First-principles data

- ZrNbNO3 (space group P21), (100) surface, 10.0 Å film: WC VBM depth below vacuum 6.73 eV
- Pt3Te8(0001) surface (space group R-3), d_slab = 3.6 Å: HISS VBM depth below vacuum 4.11 eV
- GaAl4N5(100) surface (space group I-4), d_slab = 13.9 Å: DFT-LDA VBM depth below vacuum 5.94 eV
- Pt2PdSe6 (space group P-31m), sheet, 1 layer: GGA-PBEsol VBM depth below vacuum 5.58 eV
- In2Ga2STe3(11-20) surface (space group R3m), d_slab = 6.2 Å: GGA-PBEsol VBM depth below vacuum 4.69 eV
- Al3PAs2(10-10) surface (space group P63mc), d_slab = 10.3 Å: mBEEF VBM depth below vacuum 5.83 eV
- In3Al2N3P2(010) surface (space group Cm), d_slab = 5.4 Å: HSEsol VBM depth below vacuum 5.52 eV
- W2S3Te, sheet: r2SCAN+rVV10 (remark: doubtful) VBM depth below vacuum 6.04 eV
- MgCdZnSe3(010) surface (space group Imm2), d_slab = 8.3 Å: GGA-PBEsol VBM depth below vacuum 5.88 eV
- Na6AsBi(11-20) surface (space group P-6m2), d_slab = 10.5 Å: r²SCAN VBM depth below vacuum 3.39 eV
- Ge2STe(010) surface (space group P21/m), d_slab = 10.0 Å: HISS VBM depth below vacuum 5.36 eV
- Mg2CdZn2Se5(100) surface (space group Imm2), d_slab = 8.2 Å: N12 VBM depth below vacuum 5.67 eV
- SnO(010) surface (space group P212121), d_slab = 5.4 Å: r²SCAN VBM depth below vacuum 5.48 eV [expt.: SnO (P4/nmm): ionisation energy = 4.65 eV (film, p-type, measured in air, photoelectron spectroscopy in air)]
- RaSr2F6 (space group I4/mmm), (100) surface, 6.3 Å film: HSE VBM depth below vacuum 7.54 eV
- TiGeN2O(010) surface (space group Cc), d_slab = 12.0 Å: AM05 VBM depth below vacuum 5.00 eV
- CdHgTe2(110) surface (space group I-42d), d_slab = 11.5 Å: HISS VBM depth below vacuum 5.73 eV